La2Sc2Sb2P (#139) was studied in r²SCAN+SOC (remark: doubtful: it includes the strain energy of another functional's geometry), where its formation enthalpy equals -1.29 eV atom⁻¹.